First-principles data

Compound & Space group & Theory & Remark & Result \\
\hline
Ge6Se7S5 & P1 & MACE-MPA-0 (machine-learned potential) & doubtful: it relaxed to a cell whose proportions differ from the given one's by over 8% & shear modulus (Hill average) 6.85 GPa; Young's modulus (Hill average) 17.03 GPa; highest zone-centre vibration of the computed cell 365.2 cm⁻¹; energy of mixing from GeSe2 and GeS2 in the Fdd2 structure 3.486 meV/atom \\
ZnCd$_2$Te$_3$ & Cmc2$_1$, No. 36 & bond-order (force field) & - & shear modulus (Hill average) 19.72 GPa; Young's modulus (Hill average) 51.28 GPa; Poisson's ratio (Hill average) 0.300; longitudinal speed of sound in a polycrystal 3.429 km/s; transverse speed of sound in a polycrystal 1.831 km/s; elastic Debye temperature 192.5 K \\
Pd$_2$GeSi & Pm, No. 6 & PET-OMat-S (machine-learned potential) & - & shear modulus (Hill average) 44.94 GPa; Young's modulus (Hill average) 121.2 GPa; highest zone-centre vibration of the computed cell 342.5 cm⁻¹ \\
Sn$_2$ZrPbO$_8$ & Cmm2, No. 35 & SevenNet-0+D3(BJ) (machine-learned potential) & - & shear modulus (Hill average) 69.58 GPa; Young's modulus (Hill average) 183.3 GPa; highest zone-centre vibration of the computed cell 697.9 cm⁻¹; energy of mixing from PbSn3O8 and PbZr3O8 in the Cmmm structure 8.488 meV/atom \\
ZrZn$_4$P$_2$As$_2$ & P4/mmm, No. 123 & PET-MAD-S 1.6 (machine-learned potential) & - & shear modulus (Hill average) 42.83 GPa; Young's modulus (Hill average) 109.3 GPa; elastic constant C11 145.3 GPa; elastic constant C12 39.54 GPa; elastic constant C13 49.98 GPa; elastic constant C33 166.0 GPa \\
CaMg3CdO5 & Imm2 & MACE-MPA-0 (machine-learned potential) & - & shear modulus (Hill average) 75.18 GPa; Young's modulus (Hill average) 189.1 GPa; highest zone-centre vibration of the computed cell 584.0 cm⁻¹; energy of mixing from Mg4CdO5 and Ca4CdO5 in the Immm structure 56.96 meV/atom; Poisson's ratio (Hill average) 0.258; longitudinal speed of sound in a polycrystal 7.212 km/s \\
Ag$_2$NiPt$_6$Fe$_3$ & C2/m, No. 12 & EAM (force field) & - & shear modulus (Hill average) 66.07 GPa; Young's modulus (Hill average) 180.5 GPa; highest zone-centre vibration of the computed cell 234.6 cm⁻¹; energy of mixing from FePt2Ni and FePt2Ag in the P4/mmm structure 11.22 meV/atom; Poisson's ratio (Hill average) 0.366; longitudinal speed of sound in a polycrystal 4.380 km/s \\
Li2KAgF4 & I-4 & DFT-PBE & - & shear modulus (Hill average) 12.03 GPa; Young's modulus (Hill average) 32.51 GPa; highest zone-centre vibration of the computed cell 449.4 cm⁻¹; Poisson's ratio (Hill average) 0.351; longitudinal speed of sound in a polycrystal 3.885 km/s; transverse speed of sound in a polycrystal 1.863 km/s \\